* Co2Cu (P-3m1, #164): PBEsol mean Fermi velocity 3.689 10⁵ m/s, spin polarisation near the Fermi level -56.02 %, shear modulus (Hill average) 94.22 GPa, Young's modulus (Hill average) 245.5 GPa, elastic constant C11 383.2 GPa, elastic constant C12 147.8 GPa
* lanthanum hexaboride (110) (Pm-3m, #221), d_slab = 5.8 Å: r2SCAN density of states within about 0.2 eV of the Fermi level 0.399 states/eV per atom
* Ga2TeSe (R3m), sheet, 1 layer: HSE06@PBE (remark: doubtful) electron affinity 3.54 eV
* alpha-sodium aluminum dioxide (11-20), d_slab = 8.6 Å: PBEsol surface energy 1.52 J/m2
* Hf2SnSiO8 (I-4m2, #119): PBEsol bulk modulus 212 GPa
* wurtzite InP (P63mc), (11-20) surface, 10.4 Å film: PBEsol+D3 (remark: doubtful: it includes the strain energy of another functional's geometry) surface energy 0.75 J/m2; vs observed: InP (F-43m): surface energy 0.86 J/m² (single crystal, (110) face, indentation bend fracture)
* beta-trigermanium tetranitride (P63/m, #176): AM05 calculated band gap 1.79 eV
* Al3PAs2 (11-20) (P3m1, #156), d_slab = 9.9 Å: r²SCAN+D3(BJ) (remark: doubtful: it includes the strain energy of another functional's geometry) surface energy 1.06 J/m2